Computed values

At the LDA level, Zr₂Co₂Li (Immm) (under uniaxial strain of -3% in the [010] direction) (remark: doubtful: the average over energy may be far from the value at the Fermi level itself, and can even change the other way) shows an electronic DOS in a window of about ±0.2 eV centered on the Fermi energy of 0.786 states/eV per atom.